r2SCAN+rVV10//rev-vdW-DF2 predicts that SiCH3* dissociation to CH3* + Si* at the (110) surface of tungsten (remark: not checked against measurements) has a ΔE_rxn (species adsorbed separately) of -0.08 eV.
ωB97X-D3(BJ) gives gaseous Si(GeH3)F3⁺ (doublet, cation of: trifluoro(germyl)silane) a charge on the Si atom from Hirshfeld population analysis (HPA) of 0.74 e, a Hirshfeld charge on the germyl ligand of 0.58 e, a Hirshfeld (stockholder) charge of each F atom of -0.11 e, a Hirshfeld spin population on the Si atom of 0.35, a Hirshfeld spin population on the germyl ligand of 0.48 and a Hirshfeld spin population on each F atom of 0.06.
rev-vdW-DF2 gives the dissociation of SiHCH3* into SiCH3* and H* on the Si-terminated TiSi(210) surface (lattice parameters b < c < a) a stretched Si-H bond length in the TS geometry (bond breaking) of 2.11 Å, a magnitude of the TS imaginary frequency with the slab atoms held fixed of 448 1/cm, a net Bader charge of the adsorbate at the transition state of -0.62 e and a ZPE difference between transition state and initial state of -0.10 eV.
r2SCAN+rVV10//rev-vdW-DF2 predicts that the step in which adsorbed Ti(NH)F3 and adsorbed H react to give adsorbed Ti(NH)F2 and adsorbed HF on N/Ti-terminated TiN(100) (remark: the same calculation in rev-vdW-DF2 missed its lab check; freeing the products takes more than this barrier; only an estimate, as no saddle converged; a reactant or product has no intact minimum) has an activation barrier from reactants adsorbed at infinite separation of 2.01 eV.
r2SCAN meta-GGA gives a Zn atom (bonded to 4 O; 2.94 Å from the defect) at an O vacancy holding two H (charge 0; as two H on metals; the missing O was bonded to 3 In and 1 Zn; nearest metals In at 2.1 Å, In at 2.3 Å, Zn at 2.3 Å, In at 2.4 Å and Zn at 2.9 Å) in glassy InGaZnO4 (remark: such values missed their lab check; a learned potential made the glass; includes a lasting rearrangement of the glass) a C_Q (e²qQ/h) of ⁶⁷Zn of 16.5 MHz and a quadrupole asymmetry parameter η of 0.30.
transition-state theory on r2SCAN+rVV10 gives the reaction Si-O + HF → Si-F + H-O of one molecule with one Si-O bond in densified amorphous SiO2 (at one 1.62 Å bond picked as typical, with the attacked Si bonded to 4 O, and the leaving O to 2 Si at an angle of 139° to the bond) (remark: not checked against measurements; the glass is a bond-switching model; rough, as the saddle's unstable mode wasn't resolved; the attacked bond doesn't fully break; no tunnelling or back reaction) a log10 of the pre-exponential factor in s⁻¹ at 25 °C, including the zero-point contribution of 12.9, a lg k at 400 °C (rate constant k in s⁻¹, reactant molecule already beside the bond) of 4.2, a log10 of the number of reactions per bond per second at 400 °C when equilibrated with the gas at 1 bar of -2.8, a log10 of the pre-exponential factor in s⁻¹ at 400 °C, including the zero-point contribution of 12.5, a lg k at 900 °C (rate constant k in s⁻¹, reactant molecule already beside the bond) of 7.5 and a log10 of the number of reactions per bond per second at 900 °C when equilibrated with the gas at 1 bar of 0.7.
ωB97X-D3(BJ) predicts that the reactant complex of the gas-phase reaction Hf(N(CH3)2)4 + cyclo[NHSiH2NHSiH2] → Hf(cyclo[NSiH2NHSiH2])(N(CH3)2)3 + HN(CH3)2 (singlet; second reactant: a molecular model of a silazane ring of two Si; surface modeled: silicon nitride) has a Σq_Hirshfeld (atoms of reactant 1) of 0.06 e.
TASK on r2SCAN geometries predicts that GaAs (F-43m) with Ge on 1.56% of the As sites (3.4×10²⁰ cm⁻³) (periodic array of neutral dopants, at the undoped r2SCAN lattice, no spin-orbit coupling) (remark: not checked against measurements) has a doping-induced valence band edge shift (aligned at the host cores) of 0.088 eV, a spectral weight retained by the valence band edge of 92 %, a Ge share of the VB edge of 4.9 %, a CBM shift upon doping, with host-core alignment of 0.036 eV, a band-unfolding weight of the CBM state of 98 % and a percentage contribution of germanium to the conduction band minimum (CBM) of 0.4 %.
DD-PBE0 predicts that O vacancy in amorphous In–Ga–Zn–O with a cation ratio In:Ga:Zn of 1:1:4 (simulation cell of 156 atoms, sample ID 2, Fermi level at the conduction band bottom, energies vs. ½O2) (remark: a learned potential made the glass; not checked against measurements; corrected for the glass's own relaxation) has an E_f at the most stable site (q = +2) of 2.72 eV.
ωB97M(2)//PBE0-D3(BJ) gives the gas-phase reaction CH3C(CH2)NC(CH3)NCCH2 → CH3C(CH2)NCCH2 + CH2CNH (remark: the same calculation in ωB97M-V missed its lab check on main-group barriers) an activation enthalpy at 298 K (one step) of 232.3 kJ/mol.
optB88-vdW//r2SCAN+rVV10 predicts that an inhibitor layer of butanal (bound by butanal → C4H7O* + H*) on bare C54-TiSi2(001) (1.57 nm² cell) (remark: r2SCAN+rVV10 missed its lab check on layers' densities and losses; the slab has a lower form) has a reaction energy per newly adsorbed molecule as the surface density rises from 1.3 to 1.9 molecules/nm² of -1.78 eV, a reaction energy per newly adsorbed molecule as the surface density rises from 1.9 to 2.6 molecules/nm² of -1.48 eV, a reaction energy per newly adsorbed molecule as the surface density rises from 2.6 to 3.2 molecules/nm² of -1.34 eV, a reaction energy per newly adsorbed molecule as the surface density rises from 3.2 to 3.8 molecules/nm² of -0.96 eV and a reaction energy per newly adsorbed molecule as the surface density rises from 3.8 to 4.5 molecules/nm² of -0.60 eV.
HSE06 hybrid DFT gives P on O's site in MgO (space group Fm-3m) (net spin 0 μB at charge +3 and 1 μB at charge +2) (remark: it has rearranged away from the named sites; a lower electronic state was found; one charge is never the lowest (negative U); such values missed their lab check) a relaxation energy in charge state +3, from the equilibrium geometry of charge state +2 of 2.94 eV and a relaxation energy in charge state +2, from the equilibrium geometry of charge state +3 of 2.91 eV.
PBE0-D3(BJ)//ωB97X-D3(BJ) gives the gas-phase dissociative ionization e⁻ + AlH2(NEt2) → AlH2⁺ + NEt2 + 2 e⁻ (remark: not checked against measurements) a thermodynamic threshold energy at 0 K of 11.00 eV.
B3LYP-D4/C-PCM predicts that the second transition state in the aqueous cleavage of the Si-N bond of Si(OH)-NH at a corner of the cage Si4(NH)6, whose other corners bear H (a cluster model of silicon nitride) by water (helped by H3PO4) (3 further explicit waters, etchant at 1 mol/L, associative path; at this point: H transfer) has a distance between the central Si and the leaving N of 1.798 Å and an imag. freq. (abs. value) of 390 1/cm.
r2SCAN with HSE06 band edges gives C_N in boron nitride (BN) (space group F-43m) (under the most favourable growth conditions for the dopant, Δμ_C = 0 eV and Δμ_N = -2.47 eV relative to the elemental phases) (remark: the defect may not keep this charge in a larger cell; not checked against measurements) a defect formation energy of the +1 charge state for EF at the valence band edge of 2.67 eV.
transition-state theory on rev-vdW-DF2//r2SCAN+rVV10 (no better than guessing on published processes) gives the initial uptake of (cyclopentadienyl)tris(dimethylamido)hafnium after the inhibitor trichloro(propyl)silane (100 Pa; a full layer wherever it stays) on bare W(110) versus amorphous SiO2 with 4.1 OH per nm² (precursor at 10 Pa) (remark: this method missed its lab check on sticking probabilities; first steps on ideal surfaces, not a film's selectivity; one patch of a glass that a learned potential made; the slab has a lower form; this approach missed its lab check on selectivity; uptake on W(110) is rough) an orders of magnitude by which uptake on W(110) is faster than on SiO2 at 150 °C of -7.0 and an orders of magnitude by which uptake on W(110) is faster than on SiO2 at 250 °C of -7.8.
one-shot HSE06 on r2SCAN+rVV10 orbitals and geometries predicts that a free-standing (-101) film of 8 cation layers cut from monoclinic (P21/c) HfO2 (with 3 NH3 taken up on each face per 35 Å² cell) (remark: not checked against measurements; some molecules are loosely bound and turn easily; sensitive to the arrangement of H; the k-mesh can miss a band edge) has an ionization energy of the surface with the higher vacuum level of 5.44 eV and an ionization energy (IE) on the side with the lower vacuum energy of 4.92 eV.
LAK ΔSCF on r2SCAN geometries predicts that an O atom (neighbours In at 2.09 Å (which has 5 O), In at 2.13 Å (4 O), In at 2.29 Å (6 O), In at 2.30 Å (6 O); 2.55 Å from the defect) at an O vacancy (charge +2; the missing O was bonded to 3 In; nearest metals In at 2.2 Å, In at 2.5 Å, Ga at 2.7 Å, Zn at 2.7 Å and Zn at 2.8 Å) in amorphous In-Ga-Zn-O (In:Ga:Zn = 2:1:1) (remark: not checked against measurements; a learned potential made the glass; includes a lasting rearrangement of the glass; without the cell's charged background, about 0.2 eV higher per unit of positive charge) has an EB(O 1s) − ⟨EB(O 1s, defect-free film)⟩ of 0.58 eV.
rev-vdW-DF2 predicts that CH2C(C)CH2O* dissociation to CH2C(C)CHO* + H* at the (10-15) surface of ruthenium has a stretched C-H bond length in the TS geometry (bond breaking) of 1.45 Å, a magnitude of the TS imaginary frequency with the slab atoms held fixed of 926 1/cm, a net Bader charge of the adsorbate at the transition state of -1.19 e and a ZPE difference between transition state and initial state of -0.22 eV.
ωB97X-D3(BJ) predicts that gaseous SeMe(NCO) (name: (isocyanato)(methyl)selenium) has a charge on the Se atom from Hirshfeld population analysis (HPA) of 0.15 e, a sum of Hirshfeld atomic charges over the CH3 ligand of 0.04 e and a Hirshfeld charge on the isocyanato ligand of -0.20 e.
B2GP-PLYP-D3(BJ)//ωB97X-D3(BJ) gives the appearance of Cl⁺ from gaseous NiCl2 under electron impact (co-products: NiCl + 2 e⁻) (remark: not checked against measurements; spin-contaminated; an electronic state is unsure) a thermodynamic threshold energy at 0 K of 17.17 eV.
HISS gives the N_O defect in a-In-Ga-O (In/Ga = 1/2) (relative to half a molecule each of N2 and O2, electron chemical potential at the CBM, O site originally bonded to Ga at 1.86, 1.87 and 2.06 Å) (remark: a learned potential made the glass; not checked against measurements, and a related check on crystals missed; one site in one model) a ΔEf (charge +1) of 6.53 eV and a ΔEf (charge -1) of 3.56 eV.
r2SCAN+rVV10 gives Pd4 cluster adsorbed on clean GaN(10-10) (most favorable adsorption geometry found, cluster unreacted with the surface) (remark: this method missed its lab check; this method wrongly makes the bulk metal magnetic) an energy per atom relative to the bulk metal of 1.06 eV.
ωB97M-V//ωB97X-D3(BJ) predicts that the dissociation of PtS⁺ in vacuum into a neutral platinum atom and a singly charged sulfur cation (remark: not checked against measurements; includes a large, rough spin-orbit shift; a ground state's spin is unsure) has a fragmentation energy at 0 K of 5.05 eV.
B2GP-PLYP-D3(BJ)//ωB97X-D3(BJ) predicts that the dissociative attachment of a free electron to C3F6 (gas phase, products CF2CFCF2⁻ and F) (parent molecule: hexafluoropropene) (remark: not checked against measurements) has a thermodynamic threshold energy at 0 K of 3.57 eV.
r2SCAN + T-matrix and Boltzmann transport gives O_i in beta-trisilicon tetranitride (isotropic average, with 1e20 neutral defects per cm³) (remark: this method missed its lab check; this method makes the pure crystal's conductivity far too high) a defect contribution to the thermal resistivity at 300 K of 2.5 m K/kW.
a collision-limit estimate on ωB97M-V//PBE0-D3(BJ) predicts that the gas-phase reaction Ni(CO)3(NH3) → Ni(CO)3 + NH3 (remark: not checked against measurements) has an upper bound on log10(k∞/s⁻¹) at 200 °C of 11.3, an upper bound on log10(k∞/s⁻¹) at 300 °C of 12.4 and an upper bound on log10(k∞/s⁻¹) at 400 °C of 13.1.
ωB97M-V//ωB97X-D3(BJ) gives the gas-phase dissociative ionization e⁻ + SnMe3(NC4H8) → SnMe2(NC4H8) + CH3⁺ + 2 e⁻ (ligand: pyrrolidino) (remark: not checked against measurements) a thermodynamic threshold energy at 0 K of 12.59 eV.
ωB97M-V//ωB97X-D3(BJ) gives the gas-phase dissociation BCl(OMe)⁻ → BCl⁻ + OCH3 (remark: not checked against measurements) a fragmentation energy at 0 K of 5.14 eV.
r2SCAN + spin-orbit coupling predicts that PdNiGe (space group P4/nmm) (r2SCAN-relaxed structure) has a (ρ₀λ)_a, constant mean free path of 25.9 ×10⁻¹⁶ Ω m², a (ρ₀λ)_c, constant mean free path of 30.2 ×10⁻¹⁶ Ω m² and a resistivity × mean free path (constant MFP, based on direction-averaged conductivity) of 27.2 ×10⁻¹⁶ Ω m².
spin-polarized r2SCAN+rVV10 on geometries relaxed without spin gives tetragonal (P4mm) BaTiO3(001) sandwiched between RuO2-terminated SrRuO3(001) electrodes under short-circuit conditions (17 cation planes thick, ending in BaO, cubic perovskite SrRuO3 strained to fit the film, abrupt single-domain model, with Ca in place of all the outermost cations at its top interface, at the bottom electrode) (remark: the same calculation in r2SCAN+rVV10 missed its lab check; sensitive to spin; a band edge is near the Fermi level in r2SCAN+rVV10, so carriers may spill into the film; includes any change in the interface's bonding) an electron barrier change ΔΦn upon polarization switching (away from the electrode minus toward it) of 0.75 eV.
r2SCAN+rVV10 gives wurtzite GaN:Sc with 33.3% cation substitution and Sc columns running along the c axis (mechanically free, Ga32Sc16N48 cell, homogeneous polarity inversion along the layered hexagonal pathway) (remark: this method missed its lab check; real films switch at far lower fields) an intrinsic coercive field for forward switching, from the steepest slope of the energy path of 23.3 MV/cm and an Ec (intrinsic, max. path slope, backward) of 23.3 MV/cm.